Simulation summary

## Hf2ZrVN4 in P4mm
v2-sregTM results
remark: not the ground state
net spin moment: 0.2 μ_B/atom

## Sc6BiAs2Se3 in C2/m
PBEsol results
average DOS within approximately ±0.4 eV of the Fermi level: 0.440 states/eV per atom
G_VRH: 51.07 GPa
E_VRH: 127.8 GPa
ν_VRH: 0.252
vL (polycrystal): 5.167 km s⁻¹
polycrystalline shear wave velocity: 2.976 km s⁻¹

## Ti2CuIn in P4/mmm, at the lattice parameters of Ti2PdIn
r2SCAN results
remark: doubtful
maximum local spin moment: 0.866 μ_B

## SrIrGe2 in R-3m, under biaxial strain of +2.25% in the (0001) plane, other dimensions fixed
PBEsol results
remark: without LO-TO splitting
highest Γ-point phonon frequency: 179 cm⁻¹